Computed values

ωB97M-V/SMD//B3LYP-D4 predicts that the TS2 structure on the Al–N cleavage pathway of Al(OH)F(H2O)-NHAl(OH)2(H2O) (a molecular model of AlN) reacting with HF in water (3 further explicit waters, etchant at 1 mol/L, a path on which the metal first binds the new group; at this point: Al-N breaks) has an Al-N WBO (bond to leaving group) of 0.05, a q_IAO(central Al) of 1.57 e and a leaving N atom charge (IAO) of -1.10 e.
ωB97M-V/SMD//B3LYP-D4 gives the first transition state (TS1) for aqueous Al-N scission in the AlN model cluster Al(OH)F(H2O)-NHAl(OH)2(H2O) by HF in the presence of H3O⁺ (3 further explicit waters, etchant at 1 mol/L, its parts already together, a path on which the metal first binds the new group; at this point: Al-F forms) an Al-N WBO (bond to leaving group) of 0.47, a q_IAO(central Al) of 1.54 e, a leaving N atom charge (IAO) of -1.04 e and a Wiberg bond order of the Al–F bond being formed of 0.09.